NiCu2Mn2O6 [R3]; AM05 (remark: doubtful); harmonic mean of the directional hole effective masses: 1.892 m0